Calculations on the fcc Al Σ11 (113)[11̄0] symmetric tilt GB with Cu at the boundary (solute coverage 1.08 atoms/nm²) with RPBE (remark: the same calculation in r2SCAN missed its lab check) yield a segregation energy from its most stable site in bulk Al (negative if bound) (most stable site) of -0.05 eV.